Task: estimate the DFT-LDA result for InGa₅As₆(010) surface in #8 (6.1 Å film).
Answer: conduction band minimum below the vacuum level 4.89 eV

Task: estimate the PET-MAD-S 1.6 (machine-learned potential) result for Sn₂Sb₂SeTe₄ in #8.
Answer: formation energy per atom -0.20 eV/atom

Q: What does GGA-PBE give for the neutral point defect Cᵢ in TiNbGe₄ in #38 (30-atom cell)?
A: The maximum host-atom displacement is 0.233 angstrom.

Task: estimate the r²SCAN+rVV10 result for the (11-20) surface of WC-type NbN in P-6m2 (4.4 Å film).
Answer: work function φ 3.92 eV
When NbN (phase not stated) is measured, the work function is 3.92 eV.